With WC, we obtain for an indium dopant on a gold site (InAu) (6-fold site) in Ni$_3$Au$_3$Te$_8$ (R$\bar{3}$m) (1 in 6) a density of states within about 0.4 eV of the Fermi level of 0.624 states/eV per atom.
With hybrid DFT (HSE06), we obtain for Mg$_2$RuIn (P6$_3$/mmc) a density of states within about 0.4 eV of the Fermi level of 0.400 states/eV per atom.
With optB88-vdW, we obtain for a neutral Zn-on-Al antisite (next to 4 Ag, 3 Al and 5 Zn) in Ag3Zn4Al4 (P-1) (33-atom cell) a density of states within about 0.4 eV of the Fermi level of 0.308 states/eV per atom.
With OFR2, we obtain for In substituting for Al in LaZnAl (P4/nmm) (1 in 8) a density of states within about 0.4 eV of the Fermi level of 0.789 states/eV per atom.